Computed values

Task: estimate the HISS result for F_O in low-density a-InGaZnO₄ (5.24 g/cm³) (where the host O had one 2.00 Å bond to Zn and two bonds to In of 2.04 and 2.05 Å) (remark: a learned potential made the glass; not checked against measurements; one site in one model).
Answer: incorporation energy of ½F₂ into the O vacancy (initial charge 0, final charge +1, Fermi energy at the CBM, negative if exothermic) -3.85 eV and incorporation energy of ½F₂ into the O vacancy (initial charge +2, final charge +1, Fermi energy at the CBM, negative if exothermic) -4.72 eV

Q: What does scalar-relativistic PBE0 give for a single gas-phase pair of neutral Xe and Os atoms (collision: head-on, energy: CM frame, electronic state: lowest found) (remark: not checked against measurements; lacks spin-orbit coupling, which matters here)?
A: The classical turning point at 1 eV is 2.434 angstrom, the classical turning point at 3 eV is 2.107 angstrom, the classical turning point at 10 eV is 1.831 angstrom, the classical turning point at 30 eV is 1.569 angstrom and the classical turning point at 100 eV is 1.280 angstrom.

Q: What does r2SCAN-D4//ωB97X-D3(BJ) give for the gas-phase dissociative ionization e⁻ + Si(OMe)3(OAc) → Si(OMe)3 + OAc⁺ (rearranged) + 2 e⁻ (remark: not checked against measurements)?
A: The reaction threshold energy from thermochemistry at 0 K is 12.93 eV.

Task: estimate the CCSD(T)//ωB97X-D3(BJ) result for the reaction Bi(SH)(g) + e⁻ → Bi(g) + SH⁺(g) + 2e⁻ (remark: not checked against measurements).
Answer: reaction threshold energy from thermochemistry at 0 K 12.47 eV

Task: estimate the transition-state theory on optB88-vdW//r2SCAN+rVV10 result for MoF6 adsorbed on a full inhibitor layer of butanethiol (bound by BuSH → C4H9* + S* + ½ H2; 2.7 per nm²) on clean tungsten (110) surface (1.48 nm² supercell) (remark: not checked against measurements; the inhibitors move aside, over an unknown barrier; with estimated vibrations).
Answer: Arrhenius desorption activation energy of the intact molecule at 400 °C 1.96 eV, log10 of the molecular desorption rate constant in s⁻¹ at 250 °C -2.4, log10 of the molecular desorption rate constant in s⁻¹ at 400 °C 1.9 and log10 of the molecular desorption rate constant in s⁻¹ at 550 °C 4.5

Task: estimate the r2SCAN+rVV10 result for HfO₂:Ca (Pca2₁, 3.12% cation-site substitution, 1.56% of O sites vacant for charge balance) ((001) film, -3% biaxial strain, Hf₃₁CaO₆₃ SQS cell, single domain, axis 1 = long axis, axis 3 ∥ P (fluorite reference)) (remark: not checked against measurements; functionals disagree widely).
Answer: piezoelectric stress coefficient e33 -0.48 C m⁻²

Task: estimate the RPBE//r2SCAN+rVV10 result for the etch step CH3Cl(g) → CH3 (on 1 Ni) + Cl (on 1 Ni) (CH3Cl breaking its C-Cl bond) on bare (100) facet of NiO (1.38 nm² surface cell) (remark: not checked against measurements; no Hubbard U).
Answer: adsorption energy of the reactant in the initial state, negative when bound 0.15 eV and reaction energy from the separated reactants to the product 0.24 eV

Task: estimate the r2SCAN on HSE06 geometries result for a Zr interstitial in monoclinic zirconium dioxide (charge +1, spin 1/2, about C1 symmetry, nucleus: Zr with 7 O at 2.06 to 2.33 Å and 1 Zr at 2.57 Å, 2.57 Å from the atom with the most spin) (remark: not checked against measurements).
Answer: CQ(⁹¹Zr) 44.1 MHz

Task: estimate the ωB97M-V without VV10//ωB97X-D3(BJ) result for gaseous SiH2FI (name: fluoroiodosilane) (remark: not checked against measurements).
Answer: average static electronic dipole polarizability 8.99 Å³

Task: estimate the r2SCAN-D4//ωB97X-D3(BJ) result for the gas-phase dissociative ionization e⁻ + BH2Me → BHMe + H⁺ + 2 e⁻ (remark: not checked against measurements).
Answer: reaction threshold energy from thermochemistry at 0 K 17.83 eV

Q: What does r2SCAN+rVV10 on rev-vdW-DF2 geometries give for an ordered monolayer of the amine C6H7N (R-NH2 → RNH2*, R = phenyl) on clean monoclinic HfO₂(1̄11) (2-molecule cell, 4.58 molecules/nm²) (remark: this kind of calculation missed its lab check; such changes were mostly too negative; protons moved, so the layer isn't quite the equation's product)?
A: The vacuum level shift ΔE_vac on coating, excluding band bending is -1.20 eV.

Q: What does B2GP-PLYP-D3(BJ)//ωB97X-D3(BJ) give for the gas-phase dissociative electron attachment e⁻ + GeCpMe3 → GeMe3 + Cp⁻ (remark: not checked against measurements)?
A: The reaction threshold energy from thermochemistry at 0 K is 1.04 eV.

Q: What does r²SCAN give for indium(III) phosphide [F4̄3m] (pure shear stress on the (111) plane in the [112̄] direction)?
A: The true shear stress at a shear strain of 1.4% is 0.37 GPa, the true shear stress at a shear strain of 3.5% is 0.89 GPa, the true shear stress at a shear strain of 7% is 1.66 GPa, the true shear stress at a shear strain of 10.5% is 2.33 GPa, the true shear stress at a shear strain of 14% is 2.89 GPa and the true shear stress at a shear strain of 17.5% is 3.36 GPa.

Task: estimate the RPBE//rev-vdW-DF2 result for dissociation of adsorbed CH₃CHCH into CH₂CHCH* and H* on Si-terminated C54 TiSi₂(111).
Answer: energy barrier for the surface reaction from the adsorbed initial state 1.42 eV

Task: estimate the ωB97M-V/SMD//B3LYP-D4 result for Ti–O bond cleavage in Ti(OH)₂F-OTi(OH)₃ (a cluster model of TiO₂) by F⁻ in aqueous solution (pathway with the entering group first bound to the metal, at 1 M etchant with 3 more explicit waters) (remark: this method missed its lab check; includes the metal's uptake of water; the metal may hold too few waters; forms with a further bridge, which can be much lower, were left out).
Answer: ΔG of the product complex vs. separated reactants (25 °C) 3.2 kJ mol⁻¹

Task: estimate the RPBE//r2SCAN+rVV10 result for the reaction GeH3C4H9(g) → GeH2C4H9* + H* (dissociative adsorption) at the two atoms of one dimer (bare Si and bare Si) on otherwise H-covered Si(001)-2×1 (2.36 nm² cell) (remark: r2SCAN+rVV10 missed its lab check on barriers).
Answer: energy barrier relative to the adsorbed reactants 0.27 eV, energy of the transition state with respect to the infinitely separated reactants 0.32 eV, reverse barrier height 2.08 eV and overall reaction barrier, taken as the largest uphill energy difference from any earlier to any later state 0.32 eV